First-principles data

At the HSE06-D3(BJ) on r2SCAN+rVV10 geometries level, a bilayer of MoSSe (S-Mo-Se from the bottom) on WSe2 in AbA CbC stacking (sites lettered from the bottom, anions in capitals, strained to a common lattice) (remark: not checked against measurements) shows an electrostatic potential difference (vacuum above minus vacuum below) of 681.8 mV.

At the rev-vdW-DF2 level, an antiparallel bilayer of ZrS2 on H-MoTe2 midway between AbA BaC and AbA CbA stacking (sites labeled bottom to top, uppercase for anions and lowercase for cations, strained to the same lattice parameter) (remark: not checked against measurements; rough, as the gap is nearly or fully closed) shows an electrostatic potential difference (vacuum above minus vacuum below) of -452.7 mV.

At the HSE06-D3(BJ) on r2SCAN+rVV10 geometries level, a parallel bilayer of PtSe2 on SnS2 midway between AbC AbC and AbC BcA stacking (sites labeled bottom to top, uppercase for anions and lowercase for cations, strained to the same lattice parameter) (remark: not checked against measurements) shows an electrostatic potential difference (vacuum above minus vacuum below) of -40.3 mV.

According to HSE06-D3(BJ) on r2SCAN+rVV10 geometries, a van der Waals stack of two identically oriented BN monolayers in the Ab Bc arrangement (anion sites in capitals, lowest plane first, at a biaxial strain of -4%) (remark: not checked against measurements) has an electrostatic potential difference (vacuum above minus vacuum below) of 89.6 mV.

At the rev-vdW-DF2 level, parallel-stacked bilayer H-MoTe2 (AbA BcB) (anion sites in capitals, lowest plane first, at a biaxial strain of +4%) (remark: not checked against measurements) shows an electrostatic potential difference (vacuum above minus vacuum below) of -76.9 mV, a rigid-layer shear mode frequency of 17.4 cm-1, a rigid-layer LBM frequency of 25.7 cm-1, a valence band splitting at the K point (top two bands) of 88 meV and an atom-averaged electrostatic potential of the upper layer minus that of the lower layer of -74.7 mV.

At the optB86b-vdW level, an antiparallel bilayer of GaS on H-MoTe2 in AbA CbbC stacking (sites labeled bottom to top, uppercase for anions and lowercase for cations, strained to the same lattice parameter) (remark: not checked against measurements) shows an electrostatic potential difference (vacuum above minus vacuum below) of 7.0 mV, a rigid-layer shear mode frequency of 13.3 cm-1 and a rigid-layer LBM frequency of 25.6 cm-1.

According to HSE06-D3(BJ) on r2SCAN+rVV10 geometries, a bilayer of GaSe-type Ga2SSe (Se-Ga-Ga-S from the bottom) on H-MoTe2 in AbA BaaB stacking (sites lettered from the bottom, anions in capitals, strained to a common lattice) (remark: not checked against measurements) has an electrostatic potential difference (vacuum above minus vacuum below) of -169.4 mV.

According to rev-vdW-DF2, an AbA CbC-stacked heterobilayer of Janus H-WSTe (S-W-Te from bottom to top) on MoSe2 (sites labeled bottom to top, uppercase for anions and lowercase for cations, strained to the same lattice parameter) (remark: not checked against measurements) has an electrostatic potential difference (vacuum above minus vacuum below) of 1346.2 mV, a rigid-layer shear mode frequency of 14.4 cm-1 and a rigid-layer LBM frequency of 26.0 cm-1.

According to HSE06-D3(BJ) on r2SCAN+rVV10 geometries, a 180°-twisted PtS2 bilayer with AbC AcB stacking (out-of-plane pressure of 8 GPa, stacking labeled bottom to top, anions in uppercase) (remark: not checked against measurements) has an electrostatic potential difference (vacuum above minus vacuum below) of 202.3 mV.

At the HSE06-D3(BJ) on r2SCAN+rVV10 geometries level, single-layer WS2 encapsulated by one MoS2 layer on each side in an AbA CaC AbA sequence (sites labeled bottom to top, uppercase for anions and lowercase for cations, strained to the same lattice parameter) (remark: not checked against measurements) shows an electrostatic potential difference (vacuum above minus vacuum below) of 0.0 mV and a 2D sheet polarization normal to the plane (positive toward the top) of 0.000 pC/m.

According to HSE06-D3(BJ) on r2SCAN+rVV10 geometries, a 5-layer stack of WS2 in AbA BcB CaC AcA CbC stacking (site letters run upward through the stack, cations lowercase and anions uppercase) (remark: not checked against measurements) has an electrostatic potential difference (vacuum above minus vacuum below) of -146.3 mV and a 2D sheet polarization normal to the plane (positive toward the top) of -1.295 pC/m.

According to HSE06-D3(BJ) on r2SCAN+rVV10 geometries, an AbbA BccB-stacked parallel InSe bilayer (anion sites in capitals, lowest plane first, at a biaxial strain of +1%) (remark: not checked against measurements) has an electrostatic potential difference (vacuum above minus vacuum below) of 5.3 mV.

According to rev-vdW-DF2, a parallel bilayer of PtS2 on H-MoTe2 in AbA AbC stacking (sites labeled bottom to top, uppercase for anions and lowercase for cations, strained to the same lattice parameter) (remark: not checked against measurements) has an electrostatic potential difference (vacuum above minus vacuum below) of -168.1 mV.

At the rev-vdW-DF2 level, a parallel bilayer of WSe2 in AbA BcB stacking (under a vertical pressure of 8 GPa, sites lettered from the bottom, anions in capitals) (remark: not checked against measurements) shows an electrostatic potential difference (vacuum above minus vacuum below) of -129.6 mV, a rigid-layer shear mode frequency of 29.1 cm-1, a rigid-layer LBM frequency of 51.4 cm-1, a valence band splitting at the K point (top two bands) of 164 meV and an atom-averaged electrostatic potential of the upper layer minus that of the lower layer of -125.9 mV.

At the optB86b-vdW level, a parallel bilayer of HfSe2 on ZrSe2 in AbC CaB stacking (sites labeled bottom to top, uppercase for anions and lowercase for cations, strained to the same lattice parameter) (remark: not checked against measurements) shows an electrostatic potential difference (vacuum above minus vacuum below) of 50.0 mV.

At the optB86b-vdW level, an antiparallel PtS2/GaS heterobilayer with AbbA AcB stacking (PtS2 on top) (sites labeled bottom to top, uppercase for anions and lowercase for cations, strained to the same lattice parameter) (remark: not checked against measurements) shows an electrostatic potential difference (vacuum above minus vacuum below) of -70.3 mV.

At the optB86b-vdW level, a parallel bilayer of SnS2 on GaSe midway between AbbA BcA and AbbA CaB stacking (sites labeled bottom to top, uppercase for anions and lowercase for cations, strained to the same lattice parameter) (remark: not checked against measurements) shows an electrostatic potential difference (vacuum above minus vacuum below) of -100.6 mV.

According to rev-vdW-DF2, a parallel bilayer of SnS2 on GaS in AbbA AbC stacking (sites labeled bottom to top, uppercase for anions and lowercase for cations, strained to the same lattice parameter) (remark: not checked against measurements) has an electrostatic potential difference (vacuum above minus vacuum below) of -42.7 mV.

At the HSE06-D3(BJ) on r2SCAN+rVV10 geometries level, a 2 QL α-In2Se3 film (AbBcA BaCcB from bottom to top, four-coordinate sides on the outside) (anion sites in capitals, lowest plane first, at a biaxial strain of -4%) (remark: not checked against measurements; a layer's own planes slip at some shifts, so it may keep its form only by symmetry) shows an electrostatic potential difference (vacuum above minus vacuum below) of 11.4 mV.

According to HSE06-D3(BJ) on r2SCAN+rVV10 geometries, a vdW heterojunction of 1L SnS2 on 1L H-MoTe2 with antiparallel AbA-BaC stacking order (sites labeled bottom to top, uppercase for anions and lowercase for cations, strained to the same lattice parameter) (remark: not checked against measurements) has an electrostatic potential difference (vacuum above minus vacuum below) of -71.6 mV.

At the HSE06-D3(BJ) on r2SCAN+rVV10 geometries level, a bilayer of WSSe (S-W-Se from the bottom) on MoSSe (S-Mo-Se from the bottom) midway between AbA BaB and AbA CbC stacking (sites labeled bottom to top, uppercase for anions and lowercase for cations, strained to the same lattice parameter) (remark: not checked against measurements) shows an electrostatic potential difference (vacuum above minus vacuum below) of 1495.5 mV.

At the rev-vdW-DF2 level, a parallel bilayer of PtSe2 on GaSe in AbbA BcA stacking (sites lettered from the bottom, anions in capitals, strained to a common lattice) (remark: not checked against measurements) shows an electrostatic potential difference (vacuum above minus vacuum below) of -245.8 mV, a rigid-layer shear mode frequency of 14.9 cm-1 and a rigid-layer LBM frequency of 24.1 cm-1.

According to optB86b-vdW, an antiparallel bilayer of HfS2 on ZrS2 midway between AbC AcB and AbC BaC stacking (sites labeled bottom to top, uppercase for anions and lowercase for cations, strained to the same lattice parameter) (remark: not checked against measurements) has an electrostatic potential difference (vacuum above minus vacuum below) of 26.0 mV.

According to HSE06-D3(BJ) on r2SCAN+rVV10 geometries, an antiparallel bilayer of WSi2N4 on MoSi2N4 in AbBcBbA AcCbCcA stacking (sites labeled bottom to top, uppercase for anions and lowercase for cations, strained to the same lattice parameter) (remark: not checked against measurements) has an electrostatic potential difference (vacuum above minus vacuum below) of 0.2 mV.